Computed values

According to r2SCAN, Ru on Ag's site at the coherent twin boundary on (111) in Ag (Fm-3m) (remark: this method missed its lab check) has a change in fault energy per 1% of sites, estimated for a dilute random solid solution of 2.7 mJ/m².
According to r2SCAN+rVV10, La-substituted wurtzite GaN (33.3% cation-site substitution) (+1% biaxially strained (0001) film, disorder represented by a single Ga32La16N48 SQS, concerted polarization flip through the flat-layered hexagonal structure) (remark: this method missed its lab check; real films switch at far lower fields) has an intrinsic coercive field from the maximum slope of the switching path, forward of 35.3 MV/cm and an intrinsic coercive field from the maximum slope of the switching path, backward of 29.6 MV/cm.